DFT results

Task: estimate the rev-vdW-DF2 result for the conversion of Al(N(CH$_3$)$_2$)* + H* to Al* + HN(CH$_3$)$_2$* over Al$_3$Sc(111) (Al/Sc-terminated) (remark: the saddle is only one stage's, and another may be higher; a lower path, on which other bonds change too, may exist; DFT didn't follow the whole path).
Answer: Al-N distance in the transition state (breaking bond) 1.90 Å, N-H distance in the transition state (forming bond) 1.55 Å, magnitude of the transition state's imaginary frequency (rigid slab) 1187 cm-1 and zero-point correction to the forward barrier -0.04 eV

Task: estimate the rev-vdW-DF2 result for the reaction Al(CH3CH(CH2)CH3)2(N(CH3)2)* → Al(CH3CH(CH2)CH3)2* + N(CH3)2* on Al-terminated γ-TiAl(110).
Answer: Al-N distance in the transition state (breaking bond) 3.20 Å, magnitude of the transition state's imaginary frequency (rigid slab) 54 cm-1, net Bader charge on the adsorbate in the transition state -1.29 e and zero-point correction to the forward barrier -0.06 eV